First-principles data

Calculations on the band of the O-H stretch of OH bonded to Hf (the highest in wavenumber of 3 such; one mode per cell) at the reacting site before the step Hf-O-H* + AlMe3 → Hf-O-AlMe2* + CH4 (earlier: HfCl4 binds at O-H and loses Cl as HCl, then H2O replaces the grafted group's Cl with OH, releasing HCl (three times)) on SiO2(101) (α-cristobalite, 4.9 single silanols/nm²) (1.6 nm² cell) with r2SCAN+rVV10 yield an average length of the stretching bonds of 0.954 angstrom and a longitudinal interatomic force constant (Cartesian IFC) of the bond of 53.3 eV/Å².